First-principles data

A Cl atom (bonded to 2 Zr of the surface) of reacted SiCl4 (split into Cl3Si (on O and Zr) and Cl (on Zr)) on clean m-ZrO2(-111) (adsorption density 0.75 nm⁻²) was studied in r2SCAN+rVV10 (remark: other products may be lower), where its shortest bond length Cl-Zr (to the surface) equals 2.62 Å, its longest bond length Cl-Zr (to the surface) equals 2.92 Å and its height above the adsorbate-free surface's top heavy atom equals 0.9 Å.